Q: What does r2SCAN meta-GGA give for Zr5AgBi3 (P63/mcm)?
A: The intraband plasma frequency is 2.68 eV, the Fermi velocity vF (rms) is 3.78 ×10⁵ m/s, the resistivity–mean free path product (ρλ) is 27.8 ×10⁻¹⁶ Ω m², the minimum unscreened plasma frequency is 2.06 eV, the max. plasma freq. is 3.61 eV and the ρλ product along the best axis is 16.2 ×10⁻¹⁶ Ω m².

Q: What does r2SCAN meta-GGA give for orthorhombic CrErB₄ (Pbam, no. 55)?
A: The intraband plasma frequency is 0.72 eV, the Fermi velocity vF (rms) is 2.35 ×10⁵ m/s, the resistivity–mean free path product (ρλ) is 232 ×10⁻¹⁶ Ω m², the minimum unscreened plasma frequency is 0.61 eV, the max. plasma freq. is 0.78 eV and the ρλ product along the best axis is 191 ×10⁻¹⁶ Ω m².

Task: estimate the r2SCAN meta-GGA result for monoclinic MoTa₄Ti (C2/m, no. 12).
Answer: intraband plasma frequency 5.85 eV, Fermi velocity vF (rms) 4.41 ×10⁵ m/s, resistivity–mean free path product (ρλ) 6.68 ×10⁻¹⁶ Ω m², minimum unscreened plasma frequency 4.89 eV, max. plasma freq. 6.85 eV and ρλ product along the best axis 4.82 ×10⁻¹⁶ Ω m²

Task: estimate the r2SCAN meta-GGA result for tetragonal Ni₄HoP₂ (P4₂/mnm, no. 136).
Answer: intraband plasma frequency 2.70 eV, Fermi velocity vF (rms) 2.24 ×10⁵ m/s, resistivity–mean free path product (ρλ) 16.8 ×10⁻¹⁶ Ω m², minimum unscreened plasma frequency 2.47 eV, max. plasma freq. 3.11 eV and ρλ product along the best axis 13.1 ×10⁻¹⁶ Ω m²

Q: What does r2SCAN meta-GGA give for monoclinic ZnIrY₂ (P2₁/m, no. 11)?
A: The intraband plasma frequency is 3.45 eV, the Fermi velocity vF (rms) is 3.71 ×10⁵ m/s, the resistivity–mean free path product (ρλ) is 16.4 ×10⁻¹⁶ Ω m², the minimum unscreened plasma frequency is 2.59 eV, the max. plasma freq. is 4.10 eV and the ρλ product along the best axis is 12.4 ×10⁻¹⁶ Ω m².

Task: estimate the r2SCAN meta-GGA result for tetragonal UAg₂CeO₂Se₂ (P4mm, no. 99).
Answer: intraband plasma frequency 1.13 eV, Fermi velocity vF (rms) 2.07 ×10⁵ m/s, resistivity–mean free path product (ρλ) 88.6 ×10⁻¹⁶ Ω m², minimum unscreened plasma frequency 0.79 eV, max. plasma freq. 1.26 eV and ρλ product along the best axis 68.4 ×10⁻¹⁶ Ω m²

Task: estimate the r2SCAN meta-GGA result for triclinic Pt₂Pd₄Nb (P1, no. 1).
Answer: intraband plasma frequency 2.70 eV, Fermi velocity vF (rms) 2.66 ×10⁵ m/s, resistivity–mean free path product (ρλ) 19.6 ×10⁻¹⁶ Ω m², minimum unscreened plasma frequency 2.32 eV, max. plasma freq. 3.02 eV and ρλ product along the best axis 16.0 ×10⁻¹⁶ Ω m²

Task: estimate the r2SCAN meta-GGA result for ScHfCo10 (Pmmm).
Answer: intraband plasma frequency 4.02 eV, Fermi velocity vF (rms) 3.09 ×10⁵ m/s, resistivity–mean free path product (ρλ) 12.3 ×10⁻¹⁶ Ω m², minimum unscreened plasma frequency 3.66 eV, max. plasma freq. 4.61 eV and ρλ product along the best axis 11.2 ×10⁻¹⁶ Ω m²

Task: estimate the r2SCAN meta-GGA result for rhombohedral AlGaCuSr (R3m, no. 160).
Answer: intraband plasma frequency 4.78 eV, Fermi velocity vF (rms) 7.09 ×10⁵ m/s, resistivity–mean free path product (ρλ) 16.3 ×10⁻¹⁶ Ω m², minimum unscreened plasma frequency 4.03 eV, max. plasma freq. 5.12 eV and ρλ product along the best axis 15.4 ×10⁻¹⁶ Ω m²

Q: What does r2SCAN+U give for monoclinic RhNiBi₂O₈ (P2/m, no. 10)?
A: The intraband plasma frequency is 0.36 eV, the Fermi velocity vF (rms) is 0.68 ×10⁵ m/s, the resistivity–mean free path product (ρλ) is 295 ×10⁻¹⁶ Ω m², the minimum unscreened plasma frequency is 0.26 eV, the max. plasma freq. is 0.46 eV and the ρλ product along the best axis is 171 ×10⁻¹⁶ Ω m².

Task: estimate the r2SCAN meta-GGA result for rhombohedral InMg₁₆Sr₂ (R3m, no. 160).
Answer: intraband plasma frequency 3.38 eV, Fermi velocity vF (rms) 5.30 ×10⁵ m/s, resistivity–mean free path product (ρλ) 24.4 ×10⁻¹⁶ Ω m², minimum unscreened plasma frequency 3.30 eV, max. plasma freq. 3.54 eV and ρλ product along the best axis 21.7 ×10⁻¹⁶ Ω m²

Task: estimate the r2SCAN+U result for triclinic Ce₂RbBr₈ (P-1, no. 2).
Answer: intraband plasma frequency 0.16 eV, Fermi velocity vF (rms) 0.19 ×10⁵ m/s, resistivity–mean free path product (ρλ) 423 ×10⁻¹⁶ Ω m², minimum unscreened plasma frequency 0.03 eV, max. plasma freq. 0.23 eV and ρλ product along the best axis 208 ×10⁻¹⁶ Ω m²

Q: What does r2SCAN meta-GGA give for CaYPd5Si2 (P4/mmm)?
A: The intraband plasma frequency is 4.16 eV, the Fermi velocity vF (rms) is 4.83 ×10⁵ m/s, the resistivity–mean free path product (ρλ) is 15.0 ×10⁻¹⁶ Ω m², the minimum unscreened plasma frequency is 4.12 eV, the max. plasma freq. is 4.18 eV and the ρλ product along the best axis is 14.2 ×10⁻¹⁶ Ω m².

Task: estimate the r2SCAN meta-GGA result for tetragonal Pt₄TiMg₃ (P4/mmm, no. 123).
Answer: intraband plasma frequency 5.36 eV, Fermi velocity vF (rms) 6.70 ×10⁵ m/s, resistivity–mean free path product (ρλ) 12.6 ×10⁻¹⁶ Ω m², minimum unscreened plasma frequency 4.73 eV, max. plasma freq. 6.43 eV and ρλ product along the best axis 9.61 ×10⁻¹⁶ Ω m²

Q: What does r2SCAN meta-GGA give for SrY2Pd3 (P4/mmm)?
A: The intraband plasma frequency is 5.20 eV, the Fermi velocity vF (rms) is 6.58 ×10⁵ m/s, the resistivity–mean free path product (ρλ) is 12.7 ×10⁻¹⁶ Ω m², the minimum unscreened plasma frequency is 4.89 eV, the max. plasma freq. is 5.35 eV and the ρλ product along the best axis is 12.0 ×10⁻¹⁶ Ω m².

Q: What does r2SCAN meta-GGA give for rhombohedral AlPd₂Ca (R-3m, no. 166)?
A: The intraband plasma frequency is 6.59 eV, the Fermi velocity vF (rms) is 9.06 ×10⁵ m/s, the resistivity–mean free path product (ρλ) is 10.5 ×10⁻¹⁶ Ω m², the minimum unscreened plasma frequency is 5.00 eV, the max. plasma freq. is 7.25 eV and the ρλ product along the best axis is 8.80 ×10⁻¹⁶ Ω m².